Calculated properties

Within ωB97X-D3(BJ), the reactant complex of the gas-phase ligand exchange HfI4 + Ga(CH3)3 → Hf(CH3)I3 + Ga(CH3)2I (singlet) is found to have a Hf-I bond length (bond that breaks during the reaction) of 2.86 angstrom, a Mayer bond order for the hafnium–iodine bond that undergoes cleavage in the reaction of 0.70, a Ga-C bond length (bond that breaks during the reaction) of 2.03 angstrom, a Mayer bond order for the gallium–carbon bond that undergoes cleavage in the reaction of 0.81, a Hf–C distance (bond formed in the reaction) of 2.66 angstrom and a bond order (Mayer) of the Hf–C bond formed on going from reactants to products of 0.34.